Simulation summary

Sc₄In₂BN₇ (space group I4mm)
functional: DFT-PBEsol
calculated band gap: 0.00 eV

BaScAgSe₃ (space group P2₁/m), (001) in-plane biaxial strain of -1.6%
functional: DFT-PBEsol
hole mass (harmonic mean over directions): 0.364 m_e
energy relative to the unstrained cell: 2.913 meV/atom
mean in-plane stress, positive in tension: -1.058 GPa

In₂B₂PAs₃ (space group Cm), (010) in-plane biaxial strain of +0.75%
functional: PET-OMAD-S (machine-learned potential)
volume: 19.6 Å³ per atom

CoNi3Ge2 (space group P4mm), +1.6% biaxial strain in the (001) plane
functional: PET-OMat-S (machine-learned potential)
volume: 12.6 Å³ per atom

Pt₅Cu₂Al₇ (space group Cmmm)
functional: DFT-PBEsol
volume: 14.0 Å³ per atom

RuPd₃Pt₂Si₃ (space group Amm2)
functional: DFT-r2SCAN
elastic Debye temperature: 292.2 K

hexagonal gadolinium(III) oxide (space group P3̄m1)
functional: DFT-PBEsol
hole mass (harmonic mean over directions): 1.014 m_e
largest spin moment on one atom: 6.778 μB

C₂HgN₂ (space group I4̄2d), at a pressure of 2 GPa
functional: HSE06+D3
calculated smallest direct gap: 6.278 eV
hole mass (harmonic mean over directions): 2.189 m_e